Simulation summary

Task: estimate the r²SCAN+rVV10 with HSE06 band edges result for ScAlN2(100) [Pmc21] [wurtzite (11-20)] deposited on RbO(011) [Immm].
Answer: valence offset (film less substrate) 1.18 eV and conduction offset (film less substrate) 1.89 eV

Task: estimate the r²SCAN+rVV10 with HSE06 band edges result for F-43m SiC(110) on R-3m Bi2Te2S(0001), fit 2.
Answer: valence offset (film less substrate) -0.916 eV and conduction offset (film less substrate) 1.07 eV

Q: What does r²SCAN+rVV10 with HSE06 band edges give for Ga2AsP(100) [P-4m2] [zincblende (110)] deposited on AgCuS(010) [Cmcm]?
A: The valence offset (film less substrate) is -0.129 eV and the conduction offset (film less substrate) is 0.502 eV.

Q: What does r²SCAN+rVV10 with HSE06 band edges give for BiScO3(010) [Cc] deposited on GaAs(110) [F-43m]?
A: The valence offset (film less substrate) is -1.93 eV and the conduction offset (film less substrate) is 0.355 eV.